We ran PW91 on TaW2MoP4 [No. 38] (remark: doubtful: it includes the strain energy of another functional's geometry) and found that its formation energy is -0.61 eV per atom.

We ran LDA on Ti3NbNi2Al6 [No. 10] and found that its density of states within about 0.4 eV of the Fermi level is 0.602 states/eV per atom.

We ran PBEsol on ordered MnP0.5As0.5 [No. 31] ((001) in-plane biaxial strain of -3%) and found that its volume is 12.1 Å³ per atom.

When TiTa2Nb2Ru5 [No. 123] (P = 2.5 GPa) is calculated with r²SCAN, the density of states within about 0.2 eV of the Fermi level is 0.817 states/eV per atom.

We ran PBE on GeSi3C6 [Cm] (+1% biaxial strain in the (001) plane) and found that its longest distance from Ge to its first shell of neighbours is 2.430 Å and its strain normal to the (001) plane is -0.604 %.

When TmFe2In [No. 225] is calculated with r2SCAN+rVV10, the density of states within about 0.2 eV of the Fermi level is 2.340 states/eV per atom, the mean Fermi velocity is 1.285 10⁵ m/s, the spin polarisation near the Fermi level is -78.70 % and the largest spin moment on one atom is 2.949 μB.

We ran MS2 on L10 PtZn [No. 123] ((001) in-plane biaxial strain of -1.2%) and found that its density of states within about 0.2 eV of the Fermi level is 0.237 states/eV per atom and its mean Fermi velocity is 11.16 10⁵ m/s.

We ran r²SCAN on In2AlGaS6 [P1] and found that its mean electron effective mass is 0.30 electron masses.